At the r2SCAN+SOC level, AlCu2InTe4 in I-4, tetragonal (remark: doubtful: it includes the strain energy of another functional's geometry) shows a formation energy per atom of -0.4 eV per atom. According to rSCAN, AuZnZr2 in P4mm, tetragonal (remark: doubtful: it includes the strain energy of another functional's geometry) has a formation energy per atom of -0.4 eV per atom. At the MACE-MPA-0 (machine-learned potential) level, Mg3Zn4O7 in R3m shows a formation energy per atom of -2.1 eV per atom. According to HSE06, Nb2TaW3 in P4/mmm, tetragonal has a formation energy per atom of 0.0 eV per atom. At the r2SCAN level, Mg6Pd2Zn in P-3m1, trigonal shows a formation energy per atom of -0.4 eV per atom. At the PBEsol level, Mo4Ta3 in R-3m, rhombohedral shows a formation energy per atom of -0.2 eV per atom. According to r2SCAN+SOC, AsS2Sc3Se4 in Cm, monoclinic (remark: doubtful: it includes the strain energy of another functional's geometry) has a formation energy per atom of -1.6 eV per atom. At the PET-OMat-S+D3(BJ) (machine-learned potential) level, InAl2Se3 in C2/m shows a formation energy per atom of -0.6 eV per atom. At the PET-MAD-S 1.6 (machine-learned potential) level, As4BiGa3In2 in I-4m2, tetragonal shows a formation energy per atom of -0.3 eV per atom. According to r2SCAN+rVV10, AuPtTiZn in I-4m2, tetragonal (remark: doubtful: it includes the strain energy of another functional's geometry) has a formation energy per atom of -0.6 eV per atom. According to LDA, InKS3 in Cmc21, orthorhombic has a formation energy per atom of -0.6 eV per atom. According to MACE-MPA-0 (machine-learned potential), C2Hf3N2V in P4mm, tetragonal has a formation energy per atom of -1.2 eV per atom. At the HSE06 level, Li2S2Se2SnZn in C2, monoclinic shows a formation energy per atom of -1.0 eV per atom. According to PET-OMAD-S (machine-learned potential), MgMoCu2 in P4/mmm has a formation energy per atom of 0.1 eV per atom. At the GAM level, AuC4N3 in Ima2, orthorhombic (remark: doubtful: it includes the strain energy of another functional's geometry) shows a formation energy per atom of 0.5 eV per atom. According to LDA, tetragonal potassium azide (remark: doubtful: it includes the strain energy of another functional's geometry) has a formation energy per atom of -0.4 eV per atom. Measurements on KN3 (I4/mcm) find a formation enthalpy of -0.33 kcal/mol.